DFT results

Formula	Symmetry	Case	Method	Remark	Result
low-density amorphous structure of InGaZnO4 at 5.53 grams per cubic centimetre	-	O atom (bonded to 2 In and 1 Ga; 2.87 Å from the defect) at interstitial H (charge -1; as a hydroxyl; nearest metals Ga at 2.6 Å, Ga at 2.7 Å, Zn at 2.8 Å, In at 2.9 Å and In at 3.0 Å)	r²SCAN	such values missed their lab check; a learned potential made the glass; metals trap two of the electrons, and in HSE06 such forms are almost never as stable as charge +1; includes a lasting rearrangement of the glass	¹⁷O quadrupolar coupling constant C_Q 4.91 MHz; EFG asymmetry parameter η 0.47
clean TiN(100) slab	-	C atom (bonded to H and 2 C, and to Ti of the surface) of intact adsorbed (benzene)(1,3-cyclohexadiene)ruthenium, coverage 0.86 × 10¹⁴ cm⁻²	RPBE ΔSCF on r2SCAN+rVV10 geometries	not checked against measurements; partly dissociated, with a bond stretched by over 18%	core-level C 1s binding-energy shift (relative to C bonded to H, 2 C and Ru in gaseous Ru(C6H6)(chd), 1.41, 1.42 and 2.24 Å from its heavy neighbours, after adding the adsorbate-free surface's work function) -3.11 eV
D022 niobium trialuminide	I4/mmm, #139	tetragonal D0_22-ordered, space group I4/mmm (No. 139)	TASK	not checked against measurements	(ρ₀λ)_a, constant mean free path 89.1 ×10⁻¹⁶ Ω m²; c-axis ρ₀λ figure of merit in the constant-mean-free-path approximation 69.2 ×10⁻¹⁶ Ω m²; orientation-averaged ρ₀λ figure of merit in the constant-mean-free-path approximation 81.3 ×10⁻¹⁶ Ω m²
ion-pair production in the gas phase (e + TeS2 → TeS⁺ + S⁻ + e)	-	-	CCSD(T)//ωB97X-D3(BJ)	not checked against measurements; spin-contaminated	minimum energy thermochemically required for the reaction at 0 K 9.06 eV
a-SiO2 with 4.1 surface OH sites per nm²	-	band of the Si-O stretch of OH bonded to Si (mixed with the bend of OH bonded to Si; motion of the slab's own bonds; one mode per cell) at the reacting site before the step O-H* + O-Hf(NEtMe)3* → (O)2Hf(NEtMe)2* + HNEtMe (earlier: Hf(NEtMe)4 binds at O-H and loses NEtMe as HNEtMe), in-plane cell area of 1.5 nm²	GGA-PBEsol	one small patch, and a learned potential made the glass	d_avg of the bonds involved in the stretching mode 1.604 Å
gaseous ReI4	-	name: rhenium tetraiodide	binary-encounter-Bethe (BEB) theory on Hartree-Fock orbitals with an ωB97M-V threshold	not checked against measurements; its ionization threshold is unsure; Hartree-Fock's electronic state may differ from DFT's	electron-impact TICS at 8 eV 0.0172 Å²; electron-impact TICS at 10 eV 0.342 Å²; electron-impact TICS at 12 eV 2.21 Å²; electron-impact TICS at 15 eV 6.70 Å²; electron-impact TICS at 20 eV 13.1 Å²; electron-impact TICS at 30 eV 20.1 Å²
adsorbed cyclo-CH2CHCHCHCHCH on the (321) surface of molybdenum	-	-	r2SCAN+rVV10//rev-vdW-DF2	the same calculation in rev-vdW-DF2 missed its lab check	formation energy w.r.t. CH4(g) + H2(g) 4.36 eV
O vacancy in the near-interface region of amorphous Al2O3 on (001)-oriented bixbyite In2O3	-	4.7 Å into the bixbyite In2O3 from interface 1, at a site bonded to 4 In	r²SCAN	one site in one model; shallow levels aren't counted	charge state stable throughout the bixbyite In2O3 bandgap 2 e